DFT results

Task: estimate the LDA result for Ca3 Ge1 S1 (Imma).
Answer: volume 27.1 Å³/atom

Task: estimate the r²SCAN result for Co1 Ge4 Ni3 (R3) (in the CoNi3Si4 lattice).
Answer: density of states at the Fermi level 0.324 states/eV per atom

Task: estimate the PBEsol result for Nb2 O8 Ti1 V1 (Cm) (+1.5% [010] uniaxial strain, lateral dimensions fixed).
Answer: net moment 0.18 μB/atom

Q: What does MACE-MPA-0 (machine-learned potential) give for ordered Sc0.8In0.2N (I4/m)?
A: The elastic constant C44 is 151.9 GPa, the Poisson's ratio (Hill average) is 0.198, the longitudinal speed of sound in a polycrystal is 8.448 km/s, the transverse speed of sound in a polycrystal is 5.184 km/s and the elastic Debye temperature is 750.4 K.

Q: What does PBE give for Ba1 Ca1 O6 Ti2 (P4mm) (biaxially strained by +1.5% in the (001) plane)?
A: The lattice constant a is 3.950 Å, the lattice constant c is 8.191 Å, the density is 4.797 g/cm³, the mean distance to the nearest neighbour is 2.051 Å, the shortest distance from Ba to its first shell of neighbours is 2.783 Å and the longest distance from Ba to its first shell of neighbours is 2.808 Å.

Experimentally, unstrained RbCl (NaCl structure, Fm-3m) has a density of 2.818 g/cm³.
Q: What does PBEsol give for RbCl (rubidium chloride) (Pm-3m) (biaxially strained by +0.5% in the (110) plane)?
A: The density is 3.396 g/cm³, the mean distance to the nearest neighbour is 3.364 Å, the shortest distance from Rb to its first shell of neighbours is 3.364 Å, the longest distance from Rb to its first shell of neighbours is 3.384 Å and the strain normal to the (110) plane is -0.369 %.

Q: What does PBE+U give for Cu1 F6 Sr1 V1 (P-31c)?
A: The net moment is 0.22 μB/atom.

Q: What does PBE give for ordered In0.25Ga0.75Sb (R3m) (pressurized to 4 GPa)?
A: The change in volume is -7.616 %.

Q: What does PET-OMat-S (machine-learned potential) give for TaNbSb2 (Imm2)?
A: The volume is 21.6 Å³/atom.

Q: What does PBE give for ordered InSb0.25As0.75 (P-43m)?
A: The volume is 31.7 Å³/atom.

Q: What does revPBE give for ordered Hf0.6Ti0.4N (R-3m)?
A: The computed band gap is 0.00 eV.

Q: What does PBE give for Ag2 Nb1 Zr1 (Amm2) (in the ZrNbCu2 lattice)?
A: The density of states within about 0.2 eV of the Fermi level is 0.959 states/eV per atom and the mean Fermi velocity is 2.221 10⁵ m/s.